Computed values

hydroxyl-covered monoclinic HfO2(001) with a bridging OH density of 7.6 × 10¹⁴ cm⁻², surface Hf atom (bonded to 6 O, and to O of the adsorbate; 1.0 Å below the adsorbate-free surface's top heavy atom) beside the adsorbed product of the step O-Hf(NMe2)3* + H2O → O-Hf(NMe2)2(OH)* + HNMe2 (earlier: Hf(NMe2)4 binds at O-H and loses NMe2 as HNMe2), areal coverage of 0.95 per square nanometer by r2SCAN ΔSCF on r2SCAN+rVV10 geometries (remark: its lab check passed, but had no case like this; its calibration, in a metal, may not carry over; the product may have lower forms; less sure for a transition metal in a compound) -> core-level Hf 4f7/2 binding energy (from the vacuum level of the adsorbate-free surface, calibrated to one measured line) 21.32 eV